Computed values

Task: estimate the DFT (PBEsol) result for CaPbTe₂ (R3̄m).
Answer: Debye temperature ΘD from the average sound velocity 200.1 K

Q: What does DFT (PBEsol) give for Ti₂Cu₃ (C2/m)?
A: The Debye temperature ΘD from the average sound velocity is 369.8 K.

Q: What does HSE06 hybrid DFT give for KInS (Pnma)?
A: The Debye temperature ΘD from the average sound velocity is 186.8 K.

Q: What does r2SCAN meta-GGA give for CaMgGe (Pnma)?
A: The Debye temperature ΘD from the average sound velocity is 417.9 K.

Q: What does HSE06 hybrid DFT give for Sc₂SiS (R3̄m)?
A: The Debye temperature ΘD from the average sound velocity is 483.4 K.

Q: What does DFT (PBEsol) give for Ti₂V₂CN₃ (Imm2)?
A: The Debye temperature ΘD from the average sound velocity is 921.7 K.

Task: estimate the HSE06 hybrid DFT result for Nb₄AsP₃ (C2).
Answer: Debye temperature ΘD from the average sound velocity 532.6 K

Task: estimate the DFT (PBEsol) result for trigonal BaSi₂ (P3̄m1).
Answer: Debye temperature ΘD from the average sound velocity 342.4 K
In the lab, BaSi2 (Pnma) shows a Debye temperature of 260 K.

Q: What does WC give for ZnAlAsS (R3m)?
A: The Debye temperature ΘD from the average sound velocity is 356.9 K.

Task: estimate the DFT (PBEsol) result for CaZn₂O₃ (P6₃mc).
Answer: Debye temperature ΘD from the average sound velocity 319.3 K

Q: What does DFT (PBEsol) give for Ba₃Sc₂S₆ (I4/mmm)?
A: The Debye temperature ΘD from the average sound velocity is 280.0 K.

Task: estimate the DFT (PBEsol) result for MgZnGeSe4 (I-4).
Answer: Debye temperature ΘD from the average sound velocity 238.6 K